First-principles data

1. Cs6OPo2 (space group P-3m1): HSE06 calculated smallest direct gap 2.229 eV
2. Br3K2Na (space group I4/mmm): TM calculated smallest direct gap 4.346 eV
3. WMoSSe3 (space group P3m1): TASK calculated smallest direct gap 1.018 eV
4. AsF8MgO2V (space group Cm): GW (G0W0@r²SCAN) calculated smallest direct gap 6.452 eV